DFT results

Formula & Symmetry & System & Theory & Remark & Highest zone-center phonon [cm-1] \\
\hline
trigonal KInW$_2$O$_8$ & P-3m1, #164 & - & DFT (PBEsol) & without LO-TO splitting & 998 \\
GaAlPAs & R3m & -2% uniaxial strain along [0001] & PET-MAD-S 1.6+D3(BJ) (machine-learned potential) & without LO-TO splitting & 443 \\
rhombohedral Ca$_2$BiSbO$_6$ & R-3, #148 & on the lattice of Ba2BiSbO6 & DFT (PBEsol) & without LO-TO splitting & 561 \\
orthorhombic Sr$_2$MgSb$_2$ & Cmc2$_1$, #36 & -1.6% uniaxial strain along [001] & DFT (PBEsol) & without LO-TO splitting & 253 \\
cubic TiNbMoCu & F-43m, #216 & - & PET-MAD-S 1.6 (machine-learned potential) & without LO-TO splitting & 237 \\
Al2ZrO5 & Cmcm & -1% biaxial strain in the (001) plane & r2SCAN meta-GGA & without LO-TO splitting & 865 \\
Hf2MoPt & Fm-3m & - & SevenNet-l3i5 (machine-learned potential) & without LO-TO splitting & 145 \\
monoclinic ordered Ta$_{0.5}$Nb$_{0.5}$PtAu$_4$ & C2/m, #12 & on the lattice of TaNbPt2Pd8 & DFT (PBEsol) & without LO-TO splitting & 246 \\
orthorhombic TiTaNi$_2$Si$_2$ & Amm2, #38 & - & r2SCAN meta-GGA & without LO-TO splitting & 422 \\
Cs2Li4Br5Cl & I-42m & at 1.5 GPa & DFT (PBEsol) & without LO-TO splitting & 411 \\
RbNaCdF6 & P312 & +4.5% shear strain between [11-20] and [0001] & r2SCAN meta-GGA & without LO-TO splitting & 458 \\
tetragonal Hf$_2$Ga & I4/mmm, #139 & - & PET-OMAD-S (machine-learned potential) & without LO-TO splitting & 164 \\
trigonal ordered Ge$_{0.5}$SiSn$_{0.5}$C & P3m1, #156 & - & r2SCAN meta-GGA & without LO-TO splitting & 752 \\
rhombohedral Ca$_2$BiI & R-3m, #166 & - & DFT (PBEsol) & without LO-TO splitting & 196 \\
CrB-type ScSi & - & - & PET-OMAD-S (machine-learned potential) & without LO-TO splitting & 403 \\
orthorhombic LiHSe & Ama2, #40 & - & DFT (PBEsol) & without LO-TO splitting & 2249 \\